Formula & Symmetry & System & Functional & Remark & Result \\
\hline
bixbyite indium oxide & - & carbon at the oxygen position (C_O), M_tot = 1 μ_B at q = +5, M_tot = 0 μ_B at q = +4, metastable state at q = +4 & HSE & it has rearranged away from the named sites; one charge is never the lowest (negative U); the same atoms are lower as another defect; an unsure charge correction; the host also self-traps holes; such energies were too low in their lab check & vertical photoluminescence energy for hole capture at charge +4 0.67 eV \\
m-hafnium oxide & - & magnesium at the hafnium position next to an oxygen vacancy defect (Mg_Hf–v_O), O site type: 3 × Hf at mean 2.08 Å, spin polarization 0 μB at q = +2 and 1 μB at q = +1 & DD-r2SCAN & one charge is never the lowest (negative U); such values missed their lab check & Eem^vert (e⁻ capture, initial q = +2) 0.91 eV \\
β-gallium oxide & C2/m, no. 12 & nitrogen at the oxygen position next to the hydrogen interstitial (N_O–H_i), O site, CN = 3 (Ga), d_avg = 1.91 Å, M = 1 μB (q = +3), 0 μB (q = +2), metastable at q = +2 & HSE & the pair isn't bound at some charges; the host also self-traps holes; such energies were too low in their lab check & vertical photoluminescence energy for hole capture at charge +2 0.05 eV; vertical hole photoionization energy of the defect in charge state +3 3.39 eV \\
monoclinic ZrO2 & P21/c & Au on Zr's site, net spin 0 μB at charge +1 and 1 μB at charge 0 & DD-r2SCAN & one charge is never the lowest (negative U); such values missed their lab check & Eem^vert (e⁻ capture, initial q = +1) 1.33 eV \\
germanium-I & - & substitutional carbon next to substitutional nitrogen (C_Ge–N_Ge), net spin moment: 1 μB for charge -2, 0 μB for charge -3 & r²SCAN & it has rearranged away from the named sites; one charge is never the lowest (negative U); depends on the cell's size; one charge would lose its carrier to a band; such energies were too low in their lab check & vertical photoluminescence energy for hole capture at charge -3 0.43 eV \\
rutile tin dioxide & P4_2/mnm, no. 136 & platinum at the tin position (Pt_Sn), net spin moment: 1 μB for charge +1, 0 μB for charge 0 & HISS & such values missed their lab check & Eem^vert (e⁻ capture, initial q = +1) 2.12 eV; vertical optical transition energy for electron ionization at q = 0 3.73 eV; vertical photoluminescence energy for hole capture at charge 0 0.32 eV; vertical hole photoionization energy of the defect in charge state +1 1.93 eV \\
wurtzite gallium nitride & P6_3mc, no. 186 & iron at the gallium position next to indium at the gallium position (Fe_Ga–In_Ga), net spin moment: 4 μB for charge +1, 5 μB for charge 0 & DD-r2SCAN & such values missed their lab check & Eem^vert (e⁻ capture, initial q = +1) 3.09 eV; vertical hole photoionization energy of the defect in charge state +1 0.60 eV \\
zincblende boron nitride & - & vanadium at the boron position, net spin moment: 0 μB for charge +2, 1 μB for charge +1 & DD-r2SCAN & such values missed their lab check & Eem^vert (e⁻ capture, initial q = +2) 5.57 eV; vertical hole photoionization energy of the defect in charge state +2 1.11 eV \\
ordered Hf0.5Zr0.5O2 & Pc, no. 7 & carbon at the oxygen position (C_O), O site, 2 Hf + 2 Zr neighbours at a mean 2.19 Å, net moment 1 μB at charge +3 and 0 μB at charge +2 & r²SCAN & it has rearranged away from the named sites; the host also self-traps holes; such energies were too low in their lab check & vertical photoluminescence energy for hole capture at charge +2 1.06 eV; vertical hole photoionization energy of the defect in charge state +3 3.19 eV \\
tetragonal strontium titanate & I4/mcm, no. 140 & copper at the titanium position (Cu_Ti), net spin moment: 1 μB for charge +2, 0 μB for charge +1 & HISS & a lower electronic state was found; depends on the cell's size; may include a distortion of the host itself; such values missed their lab check & Eem^vert (e⁻ capture, initial q = +2) 1.58 eV; vertical hole photoionization energy of the defect in charge state +2 2.48 eV \\
hexagonal lanthanum oxide & P-3m1, no. 164 & carbon at the oxygen position (C_O), M_tot = 0 μ_B at q = +4, M_tot = 1 μ_B at q = +3, metastable state at q = +3 & HISS & it has rearranged away from the named sites; one charge is never the lowest (negative U); the host also self-traps holes; such values missed their lab check & vertical photoluminescence energy for hole capture at charge +3 2.19 eV; vertical hole photoionization energy of the defect in charge state +4 5.17 eV \\
3C-gallium phosphide & - & platinum at the gallium position (Pt_Ga), net spin moment: 1 μB for charge 0, 0 μB for charge -1 & r²SCAN & the spin is unsure; a lower electronic state was found; such energies were too low in their lab check & Eem^vert (e⁻ capture, initial q = 0) 0.95 eV; vertical optical transition energy for electron ionization at q = -1 1.29 eV; vertical photoluminescence energy for hole capture at charge -1 0.56 eV; vertical hole photoionization energy of the defect in charge state 0 0.90 eV \\
4H-silicon carbide & P6_3mc, no. 186 & carbon self-interstitial next to the oxygen interstitial (C_i–O_i), M_tot = 0 μ_B at q = 0, M_tot = 1 μ_B at q = -1, metastable state at q = 0 & HSE & such energies were too low in their lab check & Eem^vert (e⁻ capture, initial q = 0) 0.76 eV; vertical optical transition energy for electron ionization at q = -1 1.73 eV; vertical photoluminescence energy for hole capture at charge -1 1.41 eV; vertical hole photoionization energy of the defect in charge state 0 2.38 eV \\
diamond cubic Si & Fd-3m & Pt on Si's site next to interstitial O, net spin 0 μB at charge 0 and 1 μB at charge -1 & HSE & such energies were too low in their lab check & Eem^vert (e⁻ capture, initial q = 0) 0.10 eV; vertical optical transition energy for electron ionization at q = -1 0.33 eV; vertical photoluminescence energy for hole capture at charge -1 0.81 eV; vertical hole photoionization energy of the defect in charge state 0 1.04 eV \\
C & Fd-3m & vanadium (V, which isn't a vacancy) on C's site, net spin 1 μB at charge 0 and 2 μB at charge -1 & HISS & such values missed their lab check & Eem^vert (e⁻ capture, initial q = 0) 2.66 eV; vertical optical transition energy for electron ionization at q = -1 2.78 eV; vertical photoluminescence energy for hole capture at charge -1 3.24 eV; vertical hole photoionization energy of the defect in charge state 0 3.36 eV \\
β-Si3N4 & P63/m & Ge on Si's site next to P on Si's site, net spin 1 μB at charge 0 and 0 μB at charge -1, in a metastable form at charge -1 & DD-r2SCAN & one charge is never the lowest (negative U); such values missed their lab check & Eem^vert (e⁻ capture, initial q = 0) 0.56 eV; vertical optical transition energy for electron ionization at q = -1 3.69 eV; vertical photoluminescence energy for hole capture at charge -1 3.26 eV; vertical hole photoionization energy of the defect in charge state 0 6.39 eV \\